Computed values

We ran PBEsol on CuPt2Ag (Pmmm) and found that its density is 16.02 g/cm³, its avg. NN distance rNN is 2.679 Å, its unit-cell edge length a is 2.742 Å, its unit-cell parameter b is 3.826 Å, its length of lattice vector c is 5.552 Å and its average of the 12 shortest interatomic distances from the Ag site is 2.765 Å.
When ordered HgSe0.25Te0.75 (P3m1) is calculated with r²SCAN, the density is 7.711 g/cm³, the avg. NN distance rNN is 2.783 Å, the unit-cell edge length a is 4.578 Å, the length of lattice vector c is 15.00 Å and the average of the 4 shortest interatomic distances from the Se site is 2.736 Å.
We ran PBEsol on Au4Ti (I4/m) and found that its density is 16.80 g/cm³, its avg. NN distance rNN is 2.792 Å, its unit-cell edge length a is 6.454 Å, its length of lattice vector c is 3.967 Å and its average of the 12 shortest interatomic distances from the Ti site is 2.843 Å. In the lab, it shows a = 6.485 Å (NiMo4 type).
When ordered MgS0.2Se0.8 (R3m) is calculated with HSE06, the density is 3.044 g/cm³, the avg. NN distance rNN is 2.536 Å, the unit-cell edge length a is 4.167 Å, the length of lattice vector c is 51.09 Å and the average of the 4 shortest interatomic distances from the Mg site is 2.553 Å.
We ran r²SCAN on La2CoNiO6 (R-3) and found that its density is 7.193 g/cm³, its avg. NN distance rNN is 2.013 Å, its unit-cell edge length a is 5.477 Å, its length of lattice vector c is 13.10 Å, its mean nearest-neighbour (NN) distance of nickel for a coordination number of 6 is 1.996 Å and its mean nearest-neighbour (NN) distance of cobalt for a coordination number of 6 is 1.896 Å.
When Ag3Rh3Mo2 (Amm2) is calculated with r²SCAN, the density is 11.12 g/cm³, the avg. NN distance rNN is 2.656 Å, the unit-cell edge length a is 4.531 Å, the unit-cell parameter b is 5.603 Å, the length of lattice vector c is 9.700 Å and the average of the 12 shortest interatomic distances from the Rh site is 2.789 Å.
We ran r²SCAN on Zn5BeS4Se2 (P3m1) and found that its density is 4.372 g/cm³, its avg. NN distance rNN is 2.294 Å, its unit-cell edge length a is 3.816 Å, its length of lattice vector c is 18.74 Å and its average of the 4 shortest interatomic distances from the Be site is 2.257 Å.
When SnAu2Li (Fm-3m) is calculated with r²SCAN, the density is 11.92 g/cm³, the avg. NN distance rNN is 2.865 Å, the unit-cell edge length a is 6.616 Å and the average of the 8 shortest interatomic distances from the Li site is 2.865 Å.